formula  space group  method  bulk modulus under hydrostatic pressure [GPa]
Ti2Si2O7  C2/m  r2SCAN, under hydrostatic pressure  162.2
AlGeO3  P-31m, No. 162  r2SCAN, under hydrostatic pressure  142
Fe2Dy3Si3  Cmcm, No. 63  r2SCAN, under hydrostatic pressure  92
Co2B  I4/mcm, No. 140  r2SCAN, under hydrostatic pressure  279